DFT results

## α-gallium(III) oxide [R3̄c], N_O, q = +5, off-site relaxation to a geometry resembling N_i + neighboring vacancy
HSE06 hybrid DFT results
remark: its small supercell probably lowers the symmetry
distance r(N–O) to the 2 nearest O atoms adjacent to N or to its site before relaxation: 1.26 Å
spring constant for stretching between nitrogen and each of the 2 closest oxygen atoms adjacent to it or to its initial position: 43.5 eV/Å²
distance r(N–Ga) to the 2 nearest Ga atoms adjacent to N or to its site before relaxation: 2.87 Å
spring constant for stretching between nitrogen and each of the 2 closest gallium atoms adjacent to it or to its initial position: 0.4 eV/Å²
interatomic distance between N and the 3rd through 4th nearest of the gallium atoms neighboring it or its unrelaxed position: 3.22 Å
k_stretch(N–Ga) for the 3rd–4th closest Ga to N among those adjacent to it or to its initial site: 0.6 eV/Å²